{"compound": "gaseous Mo(HCOO)I3", "method": "ωB97X-D3(BJ)", "dipole moment [D]": 2.40}
{"compound": "gaseous Hf(CH3S)I3", "method": "ωB97X-D3(BJ)", "dipole moment [D]": 1.86}
{"compound": "gaseous MoHI(CO)3", "method": "ωB97X-D3(BJ)", "dipole moment [D]": 1.10}
{"compound": "gaseous Mo(NHSi(NH2)3)(CO)2(NO)", "method": "ωB97X-D3(BJ)", "dipole moment [D]": 5.99}
{"compound": "gaseous Nb(CH3O)(CH3)2Cl2", "method": "ωB97X-D3(BJ)", "dipole moment [D]": 4.89}
{"compound": "gaseous Co(OSi(OH)3)Cp", "method": "ωB97X-D3(BJ)", "dipole moment [D]": 1.61}
{"compound": "gaseous Ru(NHSi(OSiH3)3)Cp(CO)2", "method": "ωB97X-D3(BJ)", "dipole moment [D]": 4.63}
{"compound": "gaseous RhH(SiCl3)(acac)", "system": "acac: acetylacetonate", "method": "ωB97X-D3(BJ)", "dipole moment [D]": 3.23}
{"compound": "gaseous RhH(CH2CHCH2)Br(CO)2", "method": "ωB97X-D3(BJ)", "dipole moment [D]": 5.33}
{"compound": "gaseous IrH(EtCp)Br", "method": "ωB97X-D3(BJ)", "dipole moment [D]": 5.93}
{"compound": "gaseous TaCp(CO)4", "method": "ωB97X-D3(BJ)", "dipole moment [D]": 4.14}
{"compound": "gaseous Hf(N(CH3)2)3(NH2)", "method": "ωB97X-D3(BJ)", "dipole moment [D]": 0.42}
{"compound": "gaseous SbMe2Ph", "system": "name: dimethyl(phenyl)antimony", "method": "ωB97M-V without VV10//ωB97X-D3(BJ)", "dipole moment [D]": 0.64}
{"compound": "gaseous Ti(CH3O)3I", "method": "ωB97X-D3(BJ)", "dipole moment [D]": 4.27}
{"compound": "gaseous RuH(CH3O)(acac)2(CO)", "system": "acac: acetylacetonate", "method": "ωB97X-D3(BJ)", "remark": "a species has a lower, rearranged form", "dipole moment [D]": 0.89}
{"compound": "gaseous MoH(OSi(CH3)(OSiH3)2)(MeCp)(CO)(NO)", "method": "ωB97X-D3(BJ)", "dipole moment [D]": 4.38}
{"compound": "gaseous MoOCl2F2", "method": "ωB97X-D3(BJ)", "dipole moment [D]": 0.10}
{"compound": "gaseous MgCp(tBu)", "system": "name: (tert-butyl)(cyclopentadienyl)magnesium", "method": "ωB97M-V without VV10//ωB97X-D3(BJ)", "dipole moment [D]": 1.15}
{"compound": "gaseous Sb(OH)(OiPr)2", "system": "name: hydroxodiisopropoxoantimony", "method": "ωB97M-V without VV10//ωB97X-D3(BJ)", "dipole moment [D]": 1.84}
{"compound": "gaseous IrH(Me-amd)(CH3O)(CO)2", "system": "Me-amd: N,N'-dimethylacetamidinate", "method": "ωB97X-D3(BJ)", "remark": "a species has a lower, rearranged form", "dipole moment [D]": 2.25}
{"compound": "gaseous Ta(NH2)I4", "method": "ωB97X-D3(BJ)", "dipole moment [D]": 1.86}
{"compound": "gaseous Ni(C14H14) (C14H14 has SMILES C(=CCc1cc[cH-]c1)Cc1cc[cH-]c1)", "system": "corresponding to the crystal of space group P21/c with a primitive cell of 8 formula units", "method": "rev-vdW-DF2", "dipole moment [D]": 0.33, "mean Ni-C bond length [Å]": 2.167}
{"compound": "gaseous W(OOH)Cl5", "method": "ωB97X-D3(BJ)", "dipole moment [D]": 0.68}
{"compound": "gaseous SbCl3(OMe2)", "system": "name: trichloro(dimethyl ether)antimony", "method": "ωB97M-V without VV10//ωB97X-D3(BJ)", "dipole moment [D]": 5.02}
{"compound": "gaseous RuO2(GeH3O)(OH)", "method": "ωB97X-D3(BJ)", "dipole moment [D]": 2.88}
{"compound": "gaseous BMe2(CH2SiMe3)", "system": "name: dimethyl(trimethylsilylmethyl)borane", "method": "ωB97M-V without VV10//ωB97X-D3(BJ)", "dipole moment [D]": 0.37}
{"compound": "gaseous C4H14B2Cl6N2Si2 (SMILES C[Si](C)(Cl)[NH+]1[B-](Cl)(Cl)[NH+]([Si](C)(C)Cl)[B-]1(Cl)Cl)", "system": "from the crystal with space group Pbca, 4 formula units per primitive cell", "method": "rev-vdW-DF2", "dipole moment [D]": 0.00, "lowest harmonic wavenumber [cm-1]": 13, "mean B-Cl bond length [Å]": 1.833, "mean Si-Cl bond length [Å]": 2.073, "mean B-N bond length [Å]": 1.603, "mean Si-C bond length [Å]": 1.856}
{"compound": "gaseous AlH(CH3)(OH)", "method": "ωB97X-D3(BJ)", "dipole moment [D]": 0.61}
{"compound": "gaseous Y(C9H15O2)3(phen) (C9H15O2 has SMILES CC(C)C(=O)C=C([O-])C(C)C)", "system": "from the crystal structure (P21/c, Z = 4, primitive cell), Dy-analogue packing assumed (hypothetical)", "method": "rev-vdW-DF2", "dipole moment [D]": 6.33, "mean Y-O bond length [Å]": 2.309, "mean Y-N bond length [Å]": 2.574}
{"compound": "gaseous Ti(N(CH3)2)3I", "method": "ωB97X-D3(BJ)", "dipole moment [D]": 4.32}